First-principles data

At the r²SCAN+rVV10 level, a 6-atom Fe cluster on Ta(110) (lowest flat-lying form) shows a minimum Fe–Fe distance within the cluster of 2.53 Å, a shortest distance to a surface Ta atom of 2.42 Å, a net Bader charge of the cluster of -1.65 e, a Σm_Hirshfeld over the cluster atoms (spin only) of 16.8 μB and an adhesion energy of the cluster to the support, without cluster relaxation energy (positive = attractive) of 17.38 eV.
At the r²SCAN+rVV10 level, adsorbed Fe cluster of size n = 6 on Cu(111) (lowest-energy 3D or upright configuration) shows a minimum Fe–Fe distance within the cluster of 2.33 Å, a shortest distance to a surface Cu atom of 2.41 Å, a net Bader charge of the cluster of 0.93 e, a Σm_Hirshfeld over the cluster atoms (spin only) of 18.7 μB and an adhesion energy of the cluster to the support, without cluster relaxation energy (positive = attractive) of 9.92 eV.